Computed values

DFT-PBEsol gives Mg2ZnBi2 (P3m1, No. 156) a bulk modulus B of 42 GPa.
DFT-HSE06 gives CaMgHfZrN4 (P2/m, No. 10) a formation energy of -1.52 eV per atom.